With DFT (PBEsol), we obtain for Pd$_{3}$O$_{8}$ [R-3] a volume of 10.9 Å³/atom.

Calculations on ordered Cu$_{2}$MgSi$_{0.5}$Ge$_{0.5}$S$_{4}$ [Pm] with DFT (r2SCAN) yield a volume of 19.0 Å³/atom.

With SevenNet-l3i5 (machine-learned potential), we obtain for NiIn [P6$_{3}$/mmc] a volume of 17.8 Å³/atom.

Calculations on Mo$_{2}$Ru [P-3m1] with DFT (r2SCAN) yield a volume of 15.0 Å³/atom.

With DFT (PBEsol), we obtain for Pt$_{2}$CuGa [Cmmm] a volume of 13.8 Å³/atom.

Calculations on TaMoVCrC$_{2}$ [P4mm] with MS-PBEl yield a volume of 11.5 Å³/atom.

With DFT (r2SCAN), we obtain for SrCo$_{2}$Al$_{9}$ [P6/mmm] a volume of 17.3 Å³/atom.

With TPSS, we obtain for B2 TiAl [Pm-3m] a volume of 15.9 Å³/atom.

Calculations on Ag$_{2}$CuGeS$_{4}$ [I-4] with DFT (LDA) yield a volume of 19.6 Å³/atom.

With DFT (PBEsol), we obtain for Rb$_{2}$Li$_{2}$PtO$_{4}$ [C2/m] a volume of 12.8 Å³/atom.

Calculations on Ti$_{6}$AuPd [Pm-3] with PET-OMAD-S (machine-learned potential) yield a volume of 15.8 Å³/atom.

Calculations on Sc$_{3}$Sb$_{2}$ [R-3m] with r²SCAN-L yield a volume of 25.7 Å³/atom.